We ran HSEsol on the (11-20) surface of rhombohedral NaCrSe₂ (R-3m) (7.6-Å-thick slab) and found that its theoretical electronic band gap is 1.0 eV.